DFT results

## Ti3N2H in R3m
r²SCAN results
cell volume per atom: 9.6 Å3/atom

## double perovskite Ba2YSbO6 in Fm-3m
GGA-PBEsol results
cell volume per atom: 14.8 Å3/atom

## garnet-type In2Ca3Si3O12
r²SCAN results
εs: 9.6

## hexagonal GaSrGe in P-6m2
r²SCAN results
cell volume per atom: 24.8 Å3/atom

## Sc3AsO6 in I213
r2SCAN+D4 results
enthalpy of formation: -3.16 eV per atom

## hexagonal Al2Ag3Y in P6/mmm
the learned potential PET-MAD, at its own relaxed structure and not DFT's results
equilibrium volume predicted by a machine-learned interatomic potential: 19.28 Å3/atom
MLIP formation energy (MLIP-relaxed structures): -0.251 eV per atom
energy relative to competing phases from a machine-learning potential at its own optimized geometries: 85 meV/atom

## trigonal SnGd2S2I4 in P-3m1
r2SCAN+rVV10 results
cell volume per atom: 35.0 Å3/atom

## orthorhombic NiYSi2 in Cmcm, wavelength: 633, thickness: 10
GGA-PBEsol results
metric chroma (C*): 4
integrated solar absorptance A_sol of an optically flat surface: 45 %
VLT of a 10 nm film: 26 %
energy width of the hyperbolic regime: 0.00 eV

## monoclinic TeO2 in P21/c
r2SCAN+D4 results
εs: 25.8
lab value: TeO2 (P41212): static permittivity = 23.4 (single crystal, 298 K)

## orthorhombic Sc3P in Pnma
r²SCAN results
net magnetic moment μ: 0.00 μ_B/atom

## YCl3 in R-3c
HSE results
calculated minimum vertical gap between the valence and conduction bands: 6.07 eV

## monoclinic ThPN in P21/m
HSE results
calculated bandgap energy: 0.00 eV

## RbBr2Cl in R3m
r2SCAN with independent particles and HSE06's gap, at 589 nm results
Δn at 589 nm (for hν < direct Eg): 1.076
index of refraction at λ = 589 nm (if hν is below the direct bandgap): 2.05

## orthorhombic SbOBr in Pcca
r²SCAN results
enthalpy of formation: -1.08 eV per atom

## rhombohedral OsLa2I2 in R-3m
HSE results
calculated bandgap energy: 0.55 eV

## orthorhombic Nb2SrBaO7 in Cmc21
r²SCAN results
calculated minimum vertical gap between the valence and conduction bands: 3.31 eV